Simulation summary

crystal; symmetry; functional; formation energy [eV atom⁻¹]
In2Pd4Hf3; P-3m1; DFT-r2SCAN; -0.62
Pd6Ca5P6; Pmma; DFT-r2SCAN; -1.08
RhZr2Sc; I4/mmm; DFT-r2SCAN; -0.44
Np2CeRb3S6; C2/m; r2SCAN+rVV10; -2.00